First-principles data

Hf3Pd2Zn in #99 was studied in r2SCAN, where its imaginary part of the interband dielectric function at 0.5 eV equals 69, its imaginary part of the interband dielectric function at 0.75 eV equals 61, its imaginary part of the interband dielectric function at 1 eV equals 42, its imaginary part of the interband dielectric function at 1.25 eV equals 29, its imaginary part of the interband dielectric function at 1.5 eV equals 25 and its imaginary part of the interband dielectric function at 2 eV equals 18. Within r2SCAN+rVV10, Y4SnAsSe2 in #10 is found to have an imaginary part of the interband dielectric function at 0.5 eV of 5.2, an imaginary part of the interband dielectric function at 0.75 eV of 4.8, an imaginary part of the interband dielectric function at 1 eV of 3.9, an imaginary part of the interband dielectric function at 1.25 eV of 6.6, an imaginary part of the interband dielectric function at 1.5 eV of 8.6 and an imaginary part of the interband dielectric function at 2 eV of 7.8. Within r2SCAN+rVV10, SnBi2As3 in I4/mmm is found to have an imaginary part of the interband dielectric function at 0.5 eV of 238, an imaginary part of the interband dielectric function at 0.75 eV of 173, an imaginary part of the interband dielectric function at 1 eV of 123, an imaginary part of the interband dielectric function at 1.25 eV of 94, an imaginary part of the interband dielectric function at 1.5 eV of 62 and an imaginary part of the interband dielectric function at 2 eV of 22. Sr3Ag2Sn3 in Cmcm was studied in r2SCAN, where its imaginary part of the interband dielectric function at 0.5 eV equals 27, its imaginary part of the interband dielectric function at 0.75 eV equals 22, its imaginary part of the interband dielectric function at 1 eV equals 11, its imaginary part of the interband dielectric function at 1.25 eV equals 11, its imaginary part of the interband dielectric function at 1.5 eV equals 14 and its imaginary part of the interband dielectric function at 2 eV equals 17. Within r2SCAN+rVV10, SbSe2 in #166 is found to have an imaginary part of the interband dielectric function at 0.5 eV of 2.1, an imaginary part of the interband dielectric function at 0.75 eV of 0.01, an imaginary part of the interband dielectric function at 1 eV of 0.50, an imaginary part of the interband dielectric function at 1.25 eV of 4.0, an imaginary part of the interband dielectric function at 1.5 eV of 6.4 and an imaginary part of the interband dielectric function at 2 eV of 5.3. YRh3Ge2 in #194 was studied in r2SCAN, where its imaginary part of the interband dielectric function at 0.5 eV equals 44, its imaginary part of the interband dielectric function at 0.75 eV equals 23, its imaginary part of the interband dielectric function at 1 eV equals 26, its imaginary part of the interband dielectric function at 1.25 eV equals 21, its imaginary part of the interband dielectric function at 1.5 eV equals 17 and its imaginary part of the interband dielectric function at 2 eV equals 16. Within r2SCAN, CaLa2Zn9 in #166 is found to have an imaginary part of the interband dielectric function at 3 eV of 9.1 and an imaginary part of the interband dielectric function at 5 eV of 6.4. Sr2Au4Zn3Bi in #115 was studied in r2SCAN, where its imaginary part of the interband dielectric function at 0.5 eV equals 101, its imaginary part of the interband dielectric function at 0.75 eV equals 57, its imaginary part of the interband dielectric function at 1 eV equals 50, its imaginary part of the interband dielectric function at 1.25 eV equals 33, its imaginary part of the interband dielectric function at 1.5 eV equals 27 and its imaginary part of the interband dielectric function at 2 eV equals 17. TiRu3Be8 in #156 was studied in r2SCAN, where its imaginary part of the interband dielectric function at 0.5 eV equals 85, its imaginary part of the interband dielectric function at 0.75 eV equals 39, its imaginary part of the interband dielectric function at 1 eV equals 40, its imaginary part of the interband dielectric function at 1.25 eV equals 27, its imaginary part of the interband dielectric function at 1.5 eV equals 27 and its imaginary part of the interband dielectric function at 2 eV equals 32. Within r2SCAN, MgAg5Zn6 in #71 is found to have an imaginary part of the interband dielectric function at 0.5 eV of 52, an imaginary part of the interband dielectric function at 0.75 eV of 17, an imaginary part of the interband dielectric function at 1 eV of 8.8, an imaginary part of the interband dielectric function at 1.25 eV of 8.7, an imaginary part of the interband dielectric function at 1.5 eV of 13 and an imaginary part of the interband dielectric function at 2 eV of 16. BaZn2GaSn in #107 was studied in r2SCAN, where its imaginary part of the interband dielectric function at 0.5 eV equals 53, its imaginary part of the interband dielectric function at 0.75 eV equals 22, its imaginary part of the interband dielectric function at 1 eV equals 14, its imaginary part of the interband dielectric function at 1.25 eV equals 15, its imaginary part of the interband dielectric function at 1.5 eV equals 19 and its imaginary part of the interband dielectric function at 2 eV equals 20. Within r2SCAN, Pt2Au in I4/mmm is found to have an imaginary part of the interband dielectric function at 3 eV of 11 and an imaginary part of the interband dielectric function at 5 eV of 4.8. Within r2SCAN, Zr2IrSi in #38 is found to have an imaginary part of the interband dielectric function at 0.5 eV of 57, an imaginary part of the interband dielectric function at 0.75 eV of 36, an imaginary part of the interband dielectric function at 1 eV of 32, an imaginary part of the interband dielectric function at 1.25 eV of 30, an imaginary part of the interband dielectric function at 1.5 eV of 38 and an imaginary part of the interband dielectric function at 2 eV of 28. Ru3GaGe2 in P4/mmm was studied in r2SCAN, where its imaginary part of the interband dielectric function at 3 eV equals 15 and its imaginary part of the interband dielectric function at 5 eV equals 6.9. Fe3Ni4Al in I4/mmm was studied in r2SCAN, where its imaginary part of the interband dielectric function at 0.5 eV equals 37, its imaginary part of the interband dielectric function at 0.75 eV equals 28, its imaginary part of the interband dielectric function at 1 eV equals 23, its imaginary part of the interband dielectric function at 1.25 eV equals 20, its imaginary part of the interband dielectric function at 1.5 eV equals 20 and its imaginary part of the interband dielectric function at 2 eV equals 25. InRh5S8 in #216 was studied in r2SCAN, where its imaginary part of the interband dielectric function at 3 eV equals 10 and its imaginary part of the interband dielectric function at 5 eV equals 7.3.